Computed values

At the PBE+D3(BJ) level, a 2D sheet of ordered GaTe$_{0.5}$Se$_{0.5}$ (space group R3m) (number of layers: 2) shows an average nearest-neighbour interatomic distance of 2.518 Å, a height difference Δz between the highest and lowest atoms of 13.06 Å and an average interlayer distance d of 8.146 Å. At the PBEsol level, Ba$_{3}$In$_{2}$O$_{6}$(101) surface (space group I4/mmm) (thickness t = 8.2 Å) shows an average nearest-neighbour interatomic distance of 2.234 Å, a distance between the top and bottom atomic planes of the slab of 7.642 Å and a shortest nearest-neighbor distance of 2.048 Å. According to r2SCAN, rock-salt magnesium sulphide(001) surface (thickness t = 15.5 Å) has an average nearest-neighbour interatomic distance of 2.564 Å, a distance between the top and bottom atomic planes of the slab of 13.14 Å and a shortest nearest-neighbor distance of 2.500 Å. At the PBE level, InYAl$_{2}$N$_{4}$(11$\bar{2}$0) surface (space group P3m1) (thickness t = 6.8 Å) shows an average nearest-neighbour interatomic distance of 1.930 Å, a distance between the top and bottom atomic planes of the slab of 5.632 Å and a shortest nearest-neighbor distance of 1.808 Å.